## Si hopping along Si⁰-Si¹⁺-O at a Si(110)/SiO2 interface, model D (entry 16: Si-Si 2.34 Å, Si-O-Si 128°)
PET-MAD (a learned potential) results
formation energy with the atom's chemical potential taken in crystalline Si: 3.49 eV
energy difference for the hop (final minus initial): -1.58 eV

## S-segregated Σ13(134) copper grain boundary (interstitial position 1)
r²SCAN results
segregation energy normalized by the number of defects: -0.788 eV
specific grain-boundary energy: 0.571 J m⁻²
excess volume per unit grain boundary area: 0.695 angstrom

## O2 on a Rh monolayer on Ir(111) with 1/2 ML of preadsorbed O
PET-MAD (a learned potential) results
E_act (O2 diss.): 0.00 eV
energy of dissociative adsorption of O2: -3.70 eV

## oxygen on Os(0001)
RPA (GPAW) results
O adsorption energy at 1/4 ML coverage: -2.49 eV
O adsorption energy (θ = 1/4 → 1/2 ML): -2.25 eV
adsorption energy of oxygen on increasing the coverage from 1/2 to 1 ML: -1.51 eV

## Σ9(221) grain boundary in Cu with C in hole 1 and C in hole 3 and C for its roomy atom and C for its tight atom
PET-MAD (a learned potential) results
segregation energy normalized by the number of defects: -0.532 eV
specific grain-boundary energy: -0.903 J m⁻²
excess volume per unit grain boundary area: 1.55 angstrom

## Cu Σ5(210) GB (4× cell) with C_i (site 2) + S_Cu (loose site)
PET-MAD (a learned potential) results
segregation energy normalized by the number of defects: -0.248 eV
specific grain-boundary energy: 0.832 J m⁻²
excess volume per unit grain boundary area: 0.711 angstrom

## Si(001)/SiO2 interface model A, Si migration path CH2-Si(4+)-SiH2 (two O replaced by CH2 and SiH2, around #19, Si-O-Si 144 and 155 deg)
PET-MAD (a learned potential) results
formation energy with the atom's chemical potential taken in crystalline Si: 2.98 eV
energy difference for the hop (final minus initial): -0.201 eV

## interstitial Al in the amorphous film of an a-Ti0.50(Si,Ge)0.50/Si0.5Ge0.5 contact (site 1, 1 Ti, 2 Ge and 1 Si neighbors, sample 11)
a tunnelling model on HSE06+SOC results
log10(contact resistivity in ohm-cm²): -8.94

## N hopping along S(for O)-Al(for Si⁴⁺)-O at a Si(110)/SiO2 interface, model A (around 29: Si-O-Si 143° and 157°) at -1.2% strain
r2SCAN (VASP, on a learned potential's structure, mesh: 2) results
formation energy with the atom's chemical potential taken in crystalline Si: 0.942 eV
energy difference for the hop (final minus initial): 2.82 eV

## P migration along Si³⁺–O–Si⁴⁺ in model C of the Si(110)/SiO2 interface (across site 5, Si–O–Si bond angle 132°)
HSE results
formation energy with the atom's chemical potential taken in crystalline Si: 2.40 eV
energy difference for the hop (final minus initial): 0.223 eV
migration energy barrier: 1.73 eV

## substitutional Sn on Ge site 4 in atomic layer 3, with 4 Si as nearest neighbours, at an amorphous Ni0.50(Si,Ge)0.50 contact to Si0.5Ge0.5 (sample 2)
a tunnelling model on r2SCAN (VASP, relaxed) results
log10(contact resistivity in ohm-cm²): -8.91

## W Σ5(310) grain boundary with Cl at interstitial site 1
PET-MAD (a learned potential) results
segregation energy normalized by the number of defects: -3.49 eV
excess volume per unit grain boundary area: 1.10 angstrom